Simulation summary

Ti diffusion along the Σ11 (113)[1-10] symmetric tilt grain boundary in fcc Rh
functional: GGA-PBEsol
remark: the same calculation in r2SCAN missed its lab check
activation enthalpy of diffusion in the [1-10] direction, including any defect formation enthalpy: 2.56 eV
activation enthalpy of diffusion in the [33-2] direction, including any defect formation enthalpy: 3.56 eV
activation energy in the easiest direction minus the bulk value: -1.51 eV
activation energy of the triple product sδD_gb minus that of bulk diffusion (easiest direction): -1.57 eV